Calculated properties

At the r2SCAN+rVV10 level, the reaction La* + 3 Cl* + 2 NH3(g) → La vacancy + LaCl(NH2)2(g) + 2 HCl(g) at a top La atom (originally bonded to 8 Cl) on LaCl3(10-10) (1.96 nm² cell) (remark: this method missed its lab check on which materials etch) shows a ΔE_rxn per atom removed (overall reaction) of 7.86 eV.